Computed values

Formula	Symmetry	Functional	Result
GaInS₃	P6₁, #169	r²SCAN	electron DOS mass m_de 0.26 m_e; conduction-band effective DOS at room temperature 3.4e+18 cm^-3; gap to the next-higher conduction band 0.38 eV; hole effective mass m_p* 3.6 m_e; DOS effective mass m*_DOS (holes) 8.1 m_e; N_V (300 K) 5.8e+20 cm^-3
GaCuNiMn	F4̄3m, #216	r²SCAN	bare plasma frequency ω_pl 6.82 eV; r.m.s. Fermi speed 7.17 ×10⁵ m/s; ρλ 8.22 ×10⁻¹⁶ Ω m²; current spin polarisation P 53 %
C₆H₁₂MnO₁₄P₂	P1̄, #2	HSE	largest sphere-integrated Mn moment magnitude 4.24 μ_B
Pu₂AcRb₃S₆	C2/m, #12	r2SCAN+rVV10	effective mass of electrons along the crystallographic a axis 6.5 m_e; conduction-band effective mass along b 8.2 m_e
SnNi₄U	F4̄3m, #216	r²SCAN	B_0 159 GPa
Zn₂Pt	Cmcm, #63	r²SCAN	E_f -0.50 eV per atom
ZrScP	Pnma, #62	r²SCAN	Sc–P nearest-neighbor distance 2.64 angstrom; Zr–P nearest-neighbor distance 2.75 angstrom
AgCuBa₂P₂	P6̄m2, #187	r2SCAN+rVV10	Ba 5d partial density of states at the Fermi level per eV per Ba atom 0.065; Cu 3d partial density of states at the Fermi level per eV per Cu atom 0.002; Ag 4d partial density of states at the Fermi level per eV per Ag atom 0.006; P 3p partial density of states at the Fermi level per eV per P atom 0.016